DFT results

DFT-r2SCAN gives CrThS3 (Pnma) a density of 6.07 g/cm³ and a cohesive energy of 5.41 eV/atom.
DFT-r2SCAN predicts that CaTi5Ag (P2_1/m) has a density of 4.56 g/cm³, an energy above competing phases of 91 meV/atom, a cohesive energy of 4.05 eV/atom and a states at Fermi level of 0.73 per eV per atom.
r²SCAN+rVV10 gives BiHg3SeS3Br (Pm) a density of 7.12 g/cm³, an energy above competing phases of 65 meV/atom and a cohesive energy of 2.34 eV/atom.
DFT-r2SCAN predicts that NaBa2B17C (Cm) has a density of 3.67 g/cm³ and a cohesive energy of 5.99 eV/atom.
r²SCAN+U gives Zn3NiO4 (Cm) a density of 5.65 g/cm³ and an energy above competing phases of 84 meV/atom.
r²SCAN+rVV10 predicts that GdBi3O6 (P-42m) has a density of 8.66 g/cm³, an energy above competing phases of 16 meV/atom and a cohesive energy of 4.86 eV/atom.
r²SCAN+rVV10 gives CuBi3 (Cmce) a density of 10.42 g/cm³, an energy above competing phases of 143 meV/atom, a cohesive energy of 2.80 eV/atom and a states at Fermi level of 0.49 per eV per atom.
In experiments on CO2 (solid, Pa-3), the density is 1.54 g/cm³ (194.7 K, initial density of shock-experiment sample). optB86b-vdW predicts that CO2 (C2) has a density of 2.67 g/cm³ and an energy above competing phases of 347 meV/atom.